DFT results

With r²SCAN, we obtain for Mg2NCl (magnesium nitride chloride) (I-42d, tetragonal) a ρ_calc of 2.31 g cm⁻³, a decomposition energy (negative if stable) of 111 meV/atom and an E_coh of 3.65 eV atom⁻¹.
Calculations on Ho3Hg (I-4, tetragonal) with r²SCAN yield a ρ_calc of 10.07 g cm⁻³ and an electronic density of states at the Fermi level N(E_F) of 0.93 per eV per atom.
With r²SCAN, we obtain for Na2SrTiO4 (I-42m) a volume per atom of 14.1 Å³ per atom.
Calculations on MgIn2Se4 (magnesium indium selenide) (P21/m, monoclinic) (start: r²SCAN) with GW (G0W0 from r2SCAN) yield a calculated band gap of 2.26 eV.
With r²SCAN, we obtain for ZrNbSi (Pnma, orthorhombic) a formation enthalpy of -0.81 eV atom⁻¹.
Calculations on Ca4MnO5 (P4/nmm, tetragonal) with r2SCAN+U yield a largest local moment of 4.13 Bohr magnetons, a saturation magnetization of 0.00 T and a ferromagnetic stabilization energy relative to the lowest competing magnetic order of -36 meV per magnetic atom.
With r²SCAN, we obtain for Hg2Pd3VS6 (P-3m1, trigonal) a volume per atom of 18.9 Å³ per atom.
With r²SCAN, we obtain for KZnScTe3 (Cmcm) a ρ_calc of 4.69 g cm⁻³, a decomposition energy (negative if stable) of 9 meV/atom and an E_coh of 3.36 eV atom⁻¹.
With r²SCAN, we obtain for RaBa2Lu2UO9 (P-3m1, trigonal) a volume per atom of 16.2 Å³ per atom.
Calculations on NaLaS2 (sodium lanthanum disulfide) (R-3m, rhombohedral) with r2SCAN+rVV10 yield a calculated min. direct gap of 2.92 eV.
Calculations on Li2Co3TeO8 (C2/m, monoclinic) with r2SCAN+U yield a ρ_calc of 5.16 g cm⁻³ and a decomposition energy (negative if stable) of 38 meV/atom.
With HSE06, we obtain for K4CdAs2 (R-3m, rhombohedral) a calculated min. direct gap of 1.37 eV.
Calculations on LiClO4·H2O (P1, triclinic) with r2SCAN+rVV10 yield a ρ_calc of 2.39 g cm⁻³ and an E_coh of 3.24 eV atom⁻¹.
With PBE, we obtain for LaTe2 (lanthanum ditelluride) (Pnma, orthorhombic) a formation enthalpy of -1.27 eV atom⁻¹.
In experiments on LiBeF3 (phase not stated), the formation enthalpy is -394.8 kcal/mol (298 K). With PBE, we obtain for LiBeF3 (C2221) a formation enthalpy of -3.13 eV atom⁻¹.
With r2SCAN+D4, we obtain for LiAgTe2F10 (C2, monoclinic) a magnetic moment per atom of 0.00 μB/atom.
Calculations on Cs2RbPtAu (P3m1) with r2SCAN with spin-orbit coupling yield a r2SCAN spin splitting at the valence band maximum of 5 meV, a r2SCAN Rashba coefficient α_R at the valence band maximum of 0.03 eV Å, a r²SCAN spin-splitting energy ΔE at the CBM of 4 meV, a Rashba coupling strength α_R at the bottom of the conduction band in r2SCAN of 0.17 eV Å and a uniaxial spin fraction at the CB edge (r2SCAN) of 52 %.
Calculations on Ba4CaTl2Sb (I4/mcm, tetragonal) with PBEsol yield a formation enthalpy of -0.58 eV atom⁻¹.
Calculations on YRhTe (F-43m) (compare: mixture) with BEEF-vdW against the same mixture yield a reaction energy for formation from competing phases with the BEEF-vdW functional of -31 meV/atom.
Calculations on VOBr (Pmmn) with r2SCAN+U yield a magnetic moment per atom of 0.00 μB/atom.
With r2SCAN+rVV10, we obtain for CrAsTe3 (R-3m, rhombohedral) a formation enthalpy of -0.20 eV atom⁻¹.
Calculations on CaNiAs (P63/mmc, hexagonal) with r²SCAN yield a largest local moment of 0.17 Bohr magnetons, a saturation magnetization of 0.04 T, an unsigned degree of spin polarisation at E_F of 31 % and a ferromagnetic stabilization energy relative to the lowest competing magnetic order of 2 meV per magnetic atom.
Calculations on Ra2AcTaO6 (R-3, rhombohedral) with r2SCANh yield a calculated min. direct gap of 5.08 eV, a ρ_calc of 9.19 g cm⁻³ and a decomposition energy (negative if stable) of -16 meV/atom.
With r²SCAN, we obtain for Fe6Zn2C (Fm-3m, cubic) a largest local moment of 2.48 Bohr magnetons, a saturation magnetization of 1.69 T, an unsigned degree of spin polarisation at E_F of 45 % and a ferromagnetic stabilization energy relative to the lowest competing magnetic order of 36 meV per magnetic atom.